Calculated properties

Calculations on Al3Cu2CoCa3Sr3 (space group Cm) with r2SCAN yield a frequency of the lowest Γ-point optical mode (negative values denote imaginary frequencies) of 73.16 cm-1.
With Stillinger-Weber (force field), we obtain for Hg5S3SeTe (space group R3m) a frequency of the lowest Γ-point optical mode (negative values denote imaginary frequencies) of 26.57 cm-1.
With r2SCAN+D3(BJ), we obtain for Hf4S5Te3 (space group Pm) ([100] axis strained uniaxially by +1.6%) a frequency of the lowest Γ-point optical mode (negative values denote imaginary frequencies) of 17.27 cm-1.
Calculations on CuBi3O6 (space group P2/m) with HSE06 yield a frequency of the lowest Γ-point optical mode (negative values denote imaginary frequencies) of -45.67 cm-1.